Calculated properties

Task: estimate the GGA-PBEsol result for a (010)-oriented orthorhombic Co3 Ge3 Ti2 W1 surface (Amm2) (20.9 Å thick).
Answer: surface formation energy 2.56 J m-2

Task: estimate the LDA result for the Lu$_{Nb}$ defect in B-Nb$_{2}$O$_{5}$ (1 of 8 replaced) (remark: doubtful: it includes the strain energy of another functional's geometry).
Answer: substitutional energy 3.42 eV

Q: What does r2SCAN+rVV10 give for Mn5Si3-type Zr$_{5}$Si$_{3}$?
A: The density of states N(E) averaged over approximately E$_{F}$ ± 0.4 eV is 0.479 states/eV per atom.

Task: estimate the mBEEF result for Mg2MnPd3 (P-3m1) (remark: not the ground state).
Answer: density of states N(E) averaged over approximately E$_{F}$ ± 0.4 eV 0.402 states/eV per atom, spin polarization near the Fermi level -15.70 % and maximum site-projected spin moment 4.216 μB

Q: What does HSE give for the Ga$_{Cd}$ defect (site 1 of 3) in triclinic Cd3 Ge1 In2 O8 (P1) (1 of 6 replaced) (remark: doubtful: it includes the strain energy of another functional's geometry)?
A: The substitutional energy is -1.77 eV.

Task: estimate the PBEsol+DMFT result for a (110)-oriented cubic Co1 Mn2 Sb1 surface (F$\bar{4}$3m) (8.3 Å thick).
Answer: largest local d moment surviving at long times in the paramagnet 3.697 μB and largest unscreened (instantaneous) d-shell local moment 3.812 μB

Q: What does r2SCAN+D3(BJ) give for a sheet of PdCo2Ta4Se12 (C2/m) (2 layers)?
A: The average nearest-neighbour interatomic distance is 2.447 Å, the out-of-plane distance between the outermost atoms is 11.82 Å and the average interlayer spacing is 6.571 Å.

Task: estimate the DD-PBE0 result for a neutral Ca vacancy in Ca2TiO4 (Fddd) (28-atom cell) (remark: doubtful: the run may have ended in a false, metastable or unconverged electronic or spin state).
Answer: theoretical largest spacing between adjacent energy levels near the Fermi level 4.266 eV, theoretical gap between the highest occupied and lowest unoccupied levels 0.000 eV and maximum site-projected spin moment 0.456 μB

Q: What does GGA-PBEsol give for the neutral Mn$_{i}$ defect in cubic Ba2 Mn1 O6 Po1 (Fm$\bar{3}$m) (calculated in a cell of 40 atoms) (remark: not the ground state; doubtful: the moment doesn't fit the electron count, so bands are partly filled on this k-mesh)?
A: The theoretical largest spacing between adjacent energy levels near the Fermi level is 0.373 eV and the theoretical gap between the highest occupied and lowest unoccupied levels is 0.000 eV.

Q: What does HSE give for the (11-20) surface of CuGaSn (R-3m) (10.7 Å film)?
A: The E$_{vac}$ − E$_{F}$ is 4.36 eV.

Q: What does GGA-PBEsol give for rhombohedral ordered ZrSe$_{0.25}$S$_{1.75}$ (R3m)?
A: The formation enthalpy is -1.56 eV per atom.

Task: estimate the r²SCAN result for a (11$\bar{2}$0)-oriented hexagonal As1 C2 Hf4 S1 surface (P$\bar{6}$m2) (5.0 Å thick).
Answer: surface formation energy 2.38 J m-2

Task: estimate the r2SCAN+SOC result for rhombohedral Ag1 Ca4 Pt3 (R$\bar{3}$m).
Answer: density of states N(E) averaged over approximately E$_{F}$ ± 0.4 eV 0.321 states/eV per atom

Q: What does r²SCAN give for trigonal Ge3 Ni1 Pt2 Ti3 (P3m1)?
A: The hole effective mass (harmonic mean over directions) is 0.762 m0.

Task: estimate the SOGGA result for tetragonal Ge1 S2 Si1 Y4 (I$\bar{4}$m2).
Answer: density of states N(E) averaged over approximately E$_{F}$ ± 0.4 eV 0.275 states/eV per atom

Q: What does HLE16 give for orthorhombic F6 Pb2 Sr1 (Immm) (remark: doubtful)?
A: The hole effective mass (harmonic mean over directions) is 4.582 m0.